Q: What does RPBE on r2SCAN geometries give for Re on Ru's site in amorphous Ru37Ta37N26 (mean over sites) (remark: not checked against measurements; a learned potential made the glass; only 2 sites gave a value; sites were chosen for an easy hop of the host's atom)?
A: The E_m into a neighbouring V_Ru is 1.39 eV.

Task: estimate the r²SCAN result for substitutional silicon on an ruthenium site in a-Ru₄₆W₂₈N₂₆ (averaged over sites) (remark: not checked against measurements; a learned potential made the glass; only 2 sites gave a value; sites were chosen for an easy hop of the host's atom).
Answer: E_m into a neighbouring V_Ru 0.57 eV

Q: What does PBEsol on r2SCAN geometries give for Sb on Ru's site in amorphous Ru50Ti50 (mean over sites) (remark: not checked against measurements; a learned potential made the glass; some hops end in hardly any well; sites were chosen for an easy hop of the host's atom)?
A: The E_m into a neighbouring V_Ru is 0.42 eV.